Simulation summary

Within LDA, the (001) surface of rutile-type SiO₂ (t_film = 4.0 Å) is found to have a surface energy of 3.73 J/m2. Experiment gives SiO2 (amorphous) a mean surface energy of 0.27 J/m² (surface enthalpy).